crystal	space group	method	lowest optical phonon at the zone centre (negative if imaginary) [cm⁻¹]
tetragonal Pt2SrP2	I4/mmm	PBEsol	-33.57